Computed values

| compound | space group | method | remark | result |
|---|---|---|---|---|
| orthorhombic Zr2WHfC4 | #47 | optB88-vdW | - | density of states within about 0.2 eV of the Fermi level 0.335 states/eV per atom |
| tetragonal Cr5W3 | #123 | DFT (LDA) | - | density of states within about 0.2 eV of the Fermi level 0.650 states/eV per atom |
| monoclinic Bi2In4Ba | #12 | HSEsol+SOC | - | density of states within about 0.2 eV of the Fermi level 0.449 states/eV per atom |
| monoclinic Mn2V | #12 | optB86b-vdW+SOC | doubtful | density of states within about 0.2 eV of the Fermi level 1.403 states/eV per atom; largest spin moment on one atom 2.495 μB; largest orbital moment on one atom, in size 0.020 μB |